DFT results

At the PBE level, In3AlO6 (Cm, monoclinic) shows a CBM effective mass of 0.18 m0.

According to GLLB-SC, Ge3SiO8 (P2, monoclinic) has a CBM effective mass of 0.32 m0.

According to PBE+D3, Ge3Si3N8 (Imm2, orthorhombic) has a CBM effective mass of 0.37 m0.

According to mBJ, KCuSeO6 (P312) (at 12 GPa) has a CBM effective mass of 2.58 m0.

At the r2SCAN level, cubic La2O3 (Ia-3) shows a CBM effective mass of 0.68 m0.

According to r2SCAN, SrAl2HfO6 (I-42m, tetragonal) has a CBM effective mass of 1.13 m0.

According to PBE+D3(BJ), SnGeS2Se2 (Pm) (remark: doubtful: the gap is so narrow that the bands may be inverted) has a CBM effective mass of 0.41 m0.

According to r2SCAN, PbAl2TiO6 (R32, rhombohedral) (remark: doubtful) has a CBM effective mass of 1.92 m0.

According to rev-vdW-DF2, GeSc4Te7 (P-3m1, trigonal) has a CBM effective mass of 0.58 m0.

At the PBEsol level, Al5P2As3 (R3m, rhombohedral) (fixed Ga5P2As3 cell) shows a CBM effective mass of 0.32 m0.

At the LAK level, MgSnO2 (P21/m, monoclinic) ([010] axis strained uniaxially by -0.5%) shows a CBM effective mass of 0.66 m0.

According to PBEsol+D3, BiSeBr (Pnma, orthorhombic) (fixed BiSBr cell) has a CBM effective mass of 0.28 m0.